Simulation summary

With HSE06, we obtain for an O dangling bond (backed by one Si) near the interface of SiO2 on 3C-SiC(001) (depth in a-SiO2 = 3.6 Å, relative to interface 1) (remark: one site in one model; its depth differs with its charge; this method missed its lab check; includes rebonding) a vertical level above valence band of 3C-SiC (charge 0 to -1) of 2.55 eV, a relaxation energy after the vertical transition from charge 0 to -1 of 1.27 eV and a total mass-weighted displacement, 0/-1 of 6.6 amu^½ Å.